Sc₄TiN₄ (I4/m) | phonons alone in r2SCAN, at 300 K | electronic mean free path ℓ at T = 300 K from r²SCAN, with any spin–orbit coupling correction included: 7.8 nm | resistivity due to electron-phonon scattering at 300 K: 30.54 μΩ·cm
HfZrAl₅Si (Pmma) | the Boltzmann equation for a metal (on r2SCAN's electron-phonon coupling, with PBEsol's spin-orbit correction) | electronic mean free path ℓ at T = 300 K from r²SCAN, with any spin–orbit coupling correction included: 13.0 nm | resistivity due to electron-phonon scattering at 300 K: 23.79 μΩ·cm | electrical resistivity of a square nanowire 8 nm wide at 300 K (r2SCAN, with any SOC correction): 29.8 μΩ·cm | Drude relaxation time at 300 K (r2SCAN, with any spin-orbit correction): 17.3 fs | resistivity along the most resistive direction divided by that along the least resistive (r²SCAN, any spin-orbit correction included): 7.26 | minimum over directions of the phonon-limited resistivity ρ at 300 K (r2SCAN, with SOC correction if any): 14.82 μΩ·cm
HfTiN (Cmmm) | the Boltzmann equation for a metal (on r2SCAN's electron-phonon coupling, with PBEsol's spin-orbit correction) | electronic mean free path ℓ at T = 300 K from r²SCAN, with any spin–orbit coupling correction included: 5.1 nm | phonon-limited electrical resistivity at 300 K (r2SCAN, including any spin-orbit correction): 31.92 μΩ·cm | electrical resistivity of a square nanowire 8 nm wide at 300 K (r2SCAN, with any SOC correction): 23.0 μΩ·cm | Drude relaxation time at 300 K (r2SCAN, with any spin-orbit correction): 11.1 fs | resistivity along the most resistive direction divided by that along the least resistive (r²SCAN, any spin-orbit correction included): 3.15 | minimum over directions of the phonon-limited resistivity ρ at 300 K (r2SCAN, with SOC correction if any): 17.45 μΩ·cm
HfTe₄ (P4/mcc) | the Boltzmann equation for a metal (on r2SCAN's electron-phonon coupling, with PBEsol's spin-orbit correction) | electronic mean free path ℓ at T = 300 K from r²SCAN, with any spin–orbit coupling correction included: 11.3 nm | phonon-limited electrical resistivity at 300 K (r2SCAN, including any spin-orbit correction): 86.46 μΩ·cm | Drude relaxation time at 300 K (r2SCAN, with any spin-orbit correction): 21.9 fs | resistivity along the most resistive direction divided by that along the least resistive (r²SCAN, any spin-orbit correction included): 2.23 | minimum over directions of the phonon-limited resistivity ρ at 300 K (r2SCAN, with SOC correction if any): 70.58 μΩ·cm